Computed values

pristine (101) facet of anatase TiO2, etch step *TiF2 + HF(g) → *TiF2-F + H (on 1 O) (HF splitting its H-F bond; once the site has reacted with 2 HF), 1.16 nm² surface cell
functional: r2SCAN+rVV10
r(Ti-F) at the TS, bond formed: 2.46 angstrom
fluorine-hydrogen distance in the transition-state geometry, for the bond that breaks: 1.02 angstrom
ν_imag of the transition state (lower bound): 81 cm-1